HSE06 on r2SCAN geometries predicts that an O atom (bonded to 1 In and 3 Zn at 1.93 to 2.36 Å) in glassy InGaZnO₄ (no defects, quench #8) (remark: such values missed their lab check; a learned potential made the glass) has a ¹⁷O QCC (C_Q) of 1.97 MHz.